Calculated properties

r2SCAN with semicore states gives a Ga atom (bonded to 5 O at 1.85 to 2.00 Å) in non-crystalline In-Ga oxide of metal composition In:Ga = 1:2 (non-defective cell, melt-quench realization 1) (remark: such values missed their lab check; a learned potential made the glass) a ⁷¹Ga QCC (C_Q) of -18.6 MHz.
r2SCAN+rVV10 gives structurally rearranged OH-functionalized amorphous InGaZnO4 that has adsorbed 0.9 HCl molecules per square nanometer (surface area of 1.16 nm² per cell) (remark: a rebuilt layer, which a real surface needn't reach; one patch of a glass that a learned potential made) a ⟨q_Bader⟩, added H, CN_O = 1 of 0.65 e and an average H–O distance for added H with 1 bonded O neighbours of 0.995 angstrom.
HISS predicts that Fe_{Hf} in monoclinic hafnium oxide (space group P21/c) (total spin moment of 4 μB in the 0 charge state and 5 μB in the -1 charge state) (remark: the spin is unsure; such values missed their lab check) has a relaxation energy in charge state 0, from the equilibrium geometry of charge state -1 of 0.91 eV, a Huang–Rhys S of the final charge state 0 after a vertical transition at the geometry of charge state -1 of 23, an effective phonon frequency ħΩ for charge state 0 in the 0/-1 configuration coordinate diagram of 32 meV, a relaxation energy in charge state -1, from the equilibrium geometry of charge state 0 of 1.28 eV, a Huang–Rhys S of the final charge state -1 after a vertical transition at the geometry of charge state 0 of 32 and an effective phonon frequency ħΩ for charge state -1 in the 0/-1 configuration coordinate diagram of 34 meV.
PBE0-D3(BJ) on r2SCAN+rVV10 geometries gives one CH4 molecule in amorphous Si40C44H60 (SiC:H, [H] = 42 at.%) (remark: not checked against measurements; the glass is a bond-switching model; in some cells a lower path may be missing) a median permeation activation energy EP (5 cells, maximum along the most favorable pathway through the glass, measured from the free gas) of 2.31 eV and a median diffusion activation energy ED (5 cells, maximum along the most favourable pathway through the glass, measured from the most stable site) of 2.21 eV.
ωB97X-D3(BJ) gives gaseous ScCl3(SMe2)⁺ (doublet, cation of: trichloro(dimethyl sulfide)scandium) a zero-point energy of 2.208 eV.
PBEsol (partly with r2SCAN force constants) + T-matrix and Boltzmann transport gives V on Ge's site in zinc-blende GeSi (space group F-43m) (ordered model, charge -1, 2 unpaired electrons, no free-carrier scattering) (remark: the same calculation in r2SCAN missed its lab check on dopants that give free carriers; leaves out scattering by the defect's spin or reorientation; from a small supercell, whose images affect the defect strongly; the real, disordered material conducts heat much less well) a defect concentration nd that lowers κL by 10% at 300 K of 3.8e+18 per cm³ and a defect concentration nd that lowers κL by 50% at 300 K of 6e+19 per cm³.
PBEsol ΔSCF on r2SCAN geometries gives the C_{O}–Ge_{Al} complex in alpha-alumina (charge -1, atom: Ge with 1 C at 1.78 Å and 5 O at 1.90 to 2.16 Å, part of the defect) (remark: such values missed their lab check) a Ge 2p core-level binding energy shift relative to substitutional Ge on the Al site in charge state +1 of -2.16 eV.
rev-vdW-DF2 gives adsorbed CH3C on Cu(111) (remark: this method missed its lab check) an E_f (vs. CH4(g), H2(g)) of 2.84 eV.
BEEF-vdW on rev-vdW-DF2 geometries predicts that an ordered monolayer of the alkyne C8H6 (R-C≡CH → RCC* + ½ H2, R = phenyl) on bare Ru(0001) surface (remark: not checked against measurements; a small difference, which magnifies errors) has a differential reaction energy per molecule from 3.17 to 3.97 molecules/nm² (negative = favorable) of -2.2 eV and a differential reaction energy per molecule from 3.97 to 4.54 molecules/nm² (negative = favorable) of -0.7 eV.
r2SCAN+rVV10//rev-vdW-DF2 predicts that H2 adsorbed on the Rh(211) surface with 2.2 preadsorbed Cp ligands per nm² (in-plane cell area 1.78 nm²) (remark: the same calculation in rev-vdW-DF2 missed its lab check on clean surfaces; the layer rearranges into a higher form than its reference, and a lower one may exist; it may split as it lands; the slab's lower magnetic state isn't used; the clean surface's cell may differ in width) has a ΔE_ads relative to the clean surface (positive = weaker adsorption) of 0.44 eV.
PBEsol on r2SCAN+rVV10 geometries predicts that an unsupported 6-cation-layer (001) slab cleaved from ferroelectric o-ZrO2 (Pca21) (P ∥ c, 1×2 supercell of area 53 Å², 2 OH⁻/H⁺ adsorbate pairs on the +/− polar faces, 2 Al on Zr sites plus 1 V_O, dopants in the first cation layer at the − face) (remark: not checked against measurements; includes a lasting rearrangement of the host) has a ΔE_sol vs. corundum and monoclinic ZrO2 of 0.064 eV per Al.
r²SCAN gives N-substituted SiGe (F-43m, 3.12% N occupancy on the Ge site, 7.3×10²⁰ cm⁻³) (ordered alloy, neutral dopants in a periodic supercell, undoped r2SCAN lattice parameters, 3m site symmetry) (remark: not checked against measurements) a ⟨Δa/a⟩ expected on full cell relaxation of -0.476 %, a Δa/a per unit doping concentration of -6.50 Å³ and a calculated bandgap shift caused solely by the dopants' lattice strain of -0.022 eV.